Computed values

We ran DFT-r2SCAN on a Zn atom (neighbours O at 1.90, 1.95 and 1.99 Å; nearest metal Zn at 2.67 Å; 1.75 Å from the defect) with the most spin in its sphere at an O vacancy (charge +1; the missing O was bonded to 4 Zn; nearest metals Zn at 1.7 Å, Zn at 1.7 Å, Zn at 2.2 Å, Zn at 3.2 Å and Zn at 3.3 Å) in amorphous Ga-Zn oxide (Ga:Zn = 1:2) (remark: not checked against measurements; a learned potential made the glass; the structure isn't a minimum in HSE06; the isotropic part lacks core polarization; this form is never the stable one in HSE06) and found that its isotropic ⁶⁷Zn hyperfine coupling constant is 289 MHz, its principal value of A(⁶⁷Zn) with the smallest magnitude is 274 MHz, its principal ⁶⁷Zn HFCC (middle in magnitude) is 278 MHz and its largest-magnitude principal component of the zinc-67 hyperfine interaction is 313 MHz.
We ran HSE06-D3(BJ)//r2SCAN+rVV10 on the etch step (*Si)2Si(OH)2 + H2O(g) + H2O(g) → (*Si)Si(OH)3 + *SiH + H2O(g) (H2O breaking the Si-Si back bond, with a second H2O as the proton's relay; once the site has reacted with 1 H2O) on Si(100)-(2×1) slab fully H-capped at the dimers, one H per dimer atom (in-plane supercell area: 1.18 nm2) (remark: not checked against measurements) and found that its total adsorption energy of both molecules before reaction, negative if bound is -1.01 eV, its ΔEr from isolated reactants to desorbed products is -0.73 eV, its ΔE_rxn (separated reactants → adsorbed products, before desorption) is -0.96 eV and its energy of the desorbed gaseous product relative to its adsorbed state is 0.23 eV.
We ran HSE06-D3(BJ)//r2SCAN+rVV10 on the reaction N-H* + Hf(OiPr)4 → N-Hf(OiPr)3* + iPrOH (Hf(OiPr)4 = tetraisopropoxohafnium) at a full inhibitor layer of acetic acid (bound by AcOH + NH2* → C2H3O2* + NH3; 4.3 per nm²), less one molecule per cell, on a-Si3N4 with an areal density of 4.3 per nm² for NH2 and 4.3 per nm² for NH (1.16 nm² periodic slab model) (remark: not checked against measurements; its edge-sharing tetrahedra may be unusually reactive; one patch of a glass that a learned potential made; the slab has a lower form) and found that its ETS relative to the separated reactants is -0.07 eV, its ΔETS, inhibited minus uninhibited surface, each at its best site is 1.15 eV, its reaction energy from the separated reactants to the adsorbed products is -0.44 eV and its overall energy change of reaction from isolated reactants to isolated products is -0.48 eV.
We ran HSE06 on r2SCAN+rVV10 geometries on a freestanding (100)-oriented ZrO2 thin film 6 cation layers thick, cut from the ferroelectric orthorhombic Pca2_1 phase (polar along c, each face carrying 1 H2O per 26 Å² surface cell) (remark: the same calculation in r2SCAN+rVV10 missed its lab check) and found that its specific surface energy (mean of both faces, relative to the crystal and free H2O at 0 K) is 0.36 J m-2 and its adsorption energy per H2O relative to the bare film (negative if favorable) is -1.621 eV.
We ran HISS + transition-state theory with a kT/h prefactor on O-vacancy defect near the interface of an amorphous HfO2 film on amorphous InGaZn4O7 (2.7 Å into the amorphous InGaZn4O7 from interface 1, total charge +1, reaction: H in the O vacancy → the vacancy + H on a nearby anion) (remark: one path at one site in one model; not checked against measurements) and found that its log10(k_rev/s⁻¹) with zero-point energy correction at 125 °C is 0.7 and its log10(k_rev/s⁻¹) with zero-point energy correction at 400 °C is 5.9.
When electron-impact dissociative attachment of SiCl2(SH) gas forming SiCl(SH) and Cl⁻ is calculated with CCSD(T)//ωB97X-D3(BJ) (remark: not checked against measurements), the 0 K thermochemical threshold energy is -0.77 eV.
When the reaction CoF(OH)⁺(g) → Co(OH)(g) + F⁺(g) is calculated with ωB97M-V//ωB97X-D3(BJ) (remark: not checked against measurements; spin-contaminated), the reaction energy for dissociation at 0 K is 12.52 eV.
We ran HSE06 on r2SCAN geometries on a Ga atom (bonded to 4 O; 3.61 Å from the defect) at interstitial H (charge +1; as a hydroxyl; nearest metals Ga at 2.4 Å, Ga at 2.5 Å, Ga at 2.5 Å, Ga at 2.7 Å and Ga at 2.8 Å) in amorphous Ga2O3 (remark: such values missed their lab check; a learned potential made the glass) and found that its NQCC C_Q for Ga-71 is -29.7 MHz.
When polar Pca2₁ ZrO2 containing Gd on 6.25% of cation sites together with compensating O-site vacancies on 1.56% of O sites (film orientation (001), biaxial strain -2%, alloy model: one Zr30Gd2O63 SQS, domain state: single, tensor axes: 1 = long axis, 3 = P direction from the fluorite reference) is calculated with DFT-PBEsol (remark: not checked against measurements), the stiffness coefficient C44 is 64 GPa, the stiffness coefficient C55 is 77 GPa and the stiffness coefficient C66 is 117 GPa.
When Lu-substituted wurtzite GaN (33.3% cation-site substitution) ((0001) layer biaxially strained by -1%, one Ga32Lu16N48 quasirandom cell, no configurational averaging) is calculated with r2SCAN+rVV10, the mean net Bader charge of Ga is 1.63 e, the mean net Bader charge of Lu is 1.93 e and the mean net Bader charge of N is -1.73 e.
We ran harmonic transition-state theory on r2SCAN+rVV10//rev-vdW-DF2 on the reaction Ir(Me-amd)(CO)2* → Ir(CO)2* + Me-amd* on Ir(111) (Me-amd: N,N'-dimethylacetamidinate) (remark: the same calculation in rev-vdW-DF2 missed its lab check on barriers; DFT didn't follow the whole path) and found that its log10 kf(200 °C) in s⁻¹ is 7.7, its log10 kf(300 °C) in s⁻¹ is 8.2, its log10 kf(400 °C) in s⁻¹ is 8.5, its log10(k_rev/s⁻¹) at 300 °C, per site at unit coverages is 7.6 and its reactive sticking coefficient at 300 °C (log10) is 0.0.
We ran transition-state theory on optB88-vdW//r2SCAN+rVV10 (no better than guessing on published processes) on the initial uptake of HfCl4 after the inhibitor ethanol (100 Pa; a full layer wherever it stays) on bare TiN(100) versus amorphous SiO2 with 4.1 OH per nm² (precursor at 10 Pa) (remark: r2SCAN+rVV10 missed its lab check on sticking probabilities; first steps on ideal surfaces, not a film's selectivity; one patch of a glass that a learned potential made; the limits are for a further step that takes 1 s or no time; the slab has a lower form; this approach missed its lab check on selectivity; uptake on TiN(100) is rough) and found that its lower limit of the base-10 logarithm of the rate of uptake on TiN(100) relative to that on SiO2 at 350 °C is -13.3 and its log10 of the TiN(100)/SiO2 uptake rate ratio, upper limit, at 350 °C is -12.3.
When the reaction Ru(C2H5)Cp(CO)2* + O* → Ru(C2H4)Cp(CO)2* + OH* on Ru(0001) precovered with 7.5 O per nm² (periodic surface cell of 1.59 square nanometres) is calculated with harmonic transition-state theory on optB88-vdW//rev-vdW-DF2 (remark: the same calculation in rev-vdW-DF2 missed its lab check on clean surfaces' barriers; an adsorbed state may be short-lived; may be too fast, as any rise to the separated fragments isn't counted), the log10(kf/s⁻¹) at 200 °C, per site at unit coverages is -2.4, the log10(kf/s⁻¹) at 300 °C, per site at unit coverages is 0.4 and the log10(kf/s⁻¹) at 400 °C, per site at unit coverages is 2.3.
When H atom transfer from adsorbed N(CH3)2 to the Si-terminated (112) surface of tetragonal WSi2, leaving CH3NCH2* is calculated with harmonic transition-state theory on r2SCAN+rVV10//rev-vdW-DF2 (remark: the same calculation in rev-vdW-DF2 missed its lab check on barriers; the surface itself rearranges), the log10(k_rev/s⁻¹) at 300 °C, per site at unit coverages is 5.2.
When a surface Hf atom (bonded to 7 O; 2.6 Å below the adsorbate-free surface's top heavy atom) beside intact adsorbed Hf(NMe2)4 on amorphous HfO2 with 6.7 OH per nm² (coverage 0.84 per nm²) is calculated with PBEsol ΔSCF on r2SCAN+rVV10 geometries (remark: its lab check passed, but had no case like this; one small patch, and a learned potential made the glass; at best metastable, as a reacted form is lower; a bond of the surface opens; less sure for a transition metal in a compound), the hafnium 4f7/2 core-electron binding energy shift (ΔCEBE) from the same level in the substrate is 0.50 eV.
We ran RPBE on the Σ13(510) symmetric tilt grain boundary about the [001] axis in fcc rhodium (remark: not checked against measurements) and found that its W_sep is 3.08 J m-2.
We ran RPBE//rev-vdW-DF2 on cyclo[CH2CH2CH2CH2CH2] adsorbed on Al-terminated γ-TiAl(110) (remark: the same calculation in rev-vdW-DF2 missed its lab check) and found that its ΔE_ads (negative for stable adsorption) is 0.15 eV and its ΔE_form (ref. CH4(g) and H2(g)) is 4.26 eV.
When the asymmetric Σ3 (55-1)/(117) tilt boundary about [1-10] in rock-salt-structured HfN is calculated with DFT-r2SCAN, the radius of the largest sphere that contains no nucleus is 2.18 angstrom.
When an ordered monolayer of the phosphonic acid C12H11O3P (R-PO(OH)2 → RPO3H* + ½ H2, R = biphenyl-4-yl) on Mo(110) (clean surface) (2-molecule cell, 4.77 molecules/nm²) is calculated with r2SCAN+rVV10 on rev-vdW-DF2 geometries (remark: this kind of calculation missed its lab check; such changes were mostly too negative), the work function change upon coating is -2.54 eV.
We ran LAK ΔSCF on r2SCAN geometries on an O atom (bonded to 2 Si at 1.64 to 1.65 Å with an angle of 129°; 3.2 Å into the amorphous SiO2 from the electrode's outer plane) in a stack of amorphous SiO2 sandwiched between Ru(0001) electrodes with 1.1 additional O atoms/nm² (remark: atoms' shifts narrowly missed their lab check; one small model of the interface; the oxide's binding energies are probably too high) and found that its O 1s core-electron binding energy (CEBE) from the Fermi level, with one-line calibration to experiment is 531.71 eV.
When the step along [011] on the Al-ended (100) surface of NiAl (space group Pm-3m) (unreconstructed, one layer high, from the vicinal (3 -1 1) surface with terraces 6.1 Å wide, second lowest-energy edge termination in PBEsol at midway chemical potentials, whose least coordinated atom is Al with 6 neighbours, stoichiometric) is calculated with LDA on rescaled PBEsol geometries (remark: rough, as it depends on the slab's thickness; such dipoles came out smaller than the few measured ones), the step-edge dipole p_step per unit cell along the step (positive if the work function drops) is 0.061 D.
We ran harmonic transition-state theory on r2SCAN+rVV10//rev-vdW-DF2 on the elementary step CH3NCHCH* → CH3NCHC* + H* at the Co/Si-terminated (100) surface of CoSi (remark: the same calculation in rev-vdW-DF2 missed its lab check on barriers; the barrier may be too low, as DFT didn't follow the whole path; the slab's lower magnetic state isn't used) and found that its log10 kf(200 °C) in s⁻¹ is 8.8, its log10 kf(300 °C) in s⁻¹ is 9.6, its log10 kf(400 °C) in s⁻¹ is 10.2 and its log10(k_rev/s⁻¹) at 300 °C, per site at unit coverages is 7.1.
We ran transition-state theory on optB88-vdW//r2SCAN+rVV10 (no better than guessing on published processes) on the initial uptake of TaCl5 after the inhibitor aniline (100 Pa; a full layer wherever it stays) on bare Cu(111) versus amorphous SiO2 with 4.1 OH per nm² (precursor at 10 Pa) (remark: r2SCAN+rVV10 missed its lab check on sticking probabilities; first steps on ideal surfaces, not a film's selectivity; one patch of a glass that a learned potential made; the limits are for a further step that takes 1 s or no time; the slab has a lower form; this approach missed its lab check on selectivity) and found that its lower bound on the base-10 logarithm of the uptake rate on Cu(111) relative to SiO2 at 250 °C is -4.8, its lower bound on the base-10 logarithm of the uptake rate on Cu(111) relative to SiO2 at 400 °C is -7.4, its lower bound on the base-10 logarithm of the uptake rate on Cu(111) relative to SiO2 at 550 °C is -8.9, its upper limit of the log10 uptake-rate ratio Cu(111)/SiO2 at 250 °C is 0.0, its upper limit of the log10 uptake-rate ratio Cu(111)/SiO2 at 400 °C is 0.0 and its upper limit of the log10 uptake-rate ratio Cu(111)/SiO2 at 550 °C is -0.1.
When Co on a lattice site in Ge-I (net magnetization 2 μB (q = -1), 3 μB (q = -2)) is calculated with DFT-HSE06 (remark: this level is far from its measurements), the ΔQ (-1/-2) is 1.29 amu^½ Å and the largest atomic displacement between the -1 and -2 charge states is 0.05 angstrom.
We ran r2SCAN+rVV10 on the reaction O-H* + AlMe3 → O-AlMe2* + CH4 (first ligand exchange) on hydroxylated α-Al2O3(0001), with 15.3 bridging OH per nm² (1.37 nm² cell) (remark: this method missed its lab check on barriers) and found that its Ea (relative to the adsorbed state) is 0.84 eV, its ETS relative to separated reactants is -0.88 eV and its activation energy of the reverse reaction starting from the adsorbed products is 1.89 eV.
When a Ga atom (bonded to 4 O; 2.86 Å from the defect) at interstitial H (charge -1; as a hydroxyl; nearest metals Ga at 2.4 Å, In at 2.8 Å, In at 2.8 Å, Ga at 2.9 Å and Zn at 2.9 Å) in amorphous InGaZnO4 of low density (5.53 g/cm³) is calculated with HSE06 on r2SCAN geometries (remark: such values missed their lab check; a learned potential made the glass; it may ionize in a larger cell; metals trap two of the electrons, and in HSE06 such forms are almost never as stable as charge +1; includes a lasting rearrangement of the glass), the NQCC C_Q for Ga-71 is -19.6 MHz.
When one CO molecule in organosilicate glass (SiCOH) with two methyl groups to three Si (modelled as Si27C18O45H54) (at one cell's lowest site, centred 3.08 Å from the nearest atom of the undisturbed glass, closest contact O to H 2.95 Å) is calculated with PBE0-D3(BJ) on r2SCAN+rVV10 geometries (remark: not checked against measurements; the glass is a bond-switching model), the gas insertion energy E_ins (w.r.t. the free gas, negative for binding) is -0.24 eV.
We ran ωB97X-D3(BJ) on gaseous SBr⁻ (singlet, anion of: sulfur monobromide) and found that its zero-point vibrational energy is 0.025 eV and its vibrational constant ωe is 396 1/cm.
We ran ωB97M-V with measured sublimation enthalpies and rev-vdW-DF2's formation energy of the solid on the reaction Mo(PF3)6(g) + Si2Cl6(g) + 3 H2(g) → MoSi2(s) + 6 PF3(g) + 6 HCl(g) (remark: this method missed its lab check) and found that its ΔH(298 K) of reaction is 5.19 eV.
We ran r2SCAN-D4//ωB97X-D3(BJ) on the gas-phase protolysis Pt(MeCp)(CH3)3 + CH3OH → Pt(CH3O)(MeCp)(CH3)2 + CH4 (remark: the same calculation in ωB97M-V missed its lab check on activation energies) and found that its H(TS) − H(separated reactants) at 298 K on the singlet (S = 0) surface is 142.0 kJ/mol.
We ran PBEsol + Landauer transport on substitutional S on the Al site at the Σ7(321)[-111] symmetric tilt grain boundary in CsCl-type RuAl (number of solute atoms per unit GB area = 1.0 nm⁻²) (remark: the same calculation in r2SCAN missed its lab check on pure metals' clean boundaries; may not be converged) and found that its increase in resistance-area product over the clean boundary is -0.070 fΩ m², its area-normalized resistance is 1.00 fΩ m², its electron reflection coefficient R (mean) is 57.8 % and its Landauer–Büttiker conductance per unit area is 0.5773 ×10¹⁵ S/m².
When an extra calcium atom in amorphous SiOₓ where x = 1.5 (EF at midgap) is calculated with DFT-r2SCAN (remark: not checked against measurements; the glass is a bond-switching model), the lowest-energy charge state is 1 e.